DFT results

An O atom (bonded to 2 Ga and 2 Zn; 3.25 Å from the defect) at interstitial H (charge -1; as a hydroxyl; nearest metals Ga at 2.3 Å, Ga at 2.4 Å, Ga at 2.7 Å, Zn at 2.7 Å and Zn at 2.7 Å) in amorphous InGaZnO4 was studied in HSE06 on r2SCAN geometries (remark: such values missed their lab check; a learned potential made the glass; the structure isn't a minimum in HSE06; it may ionize in a larger cell; metals trap two of the electrons, and in HSE06 such forms are almost never as stable as charge +1; includes a lasting rearrangement of the glass), where its ¹⁷O C_Q equals -3.33 MHz.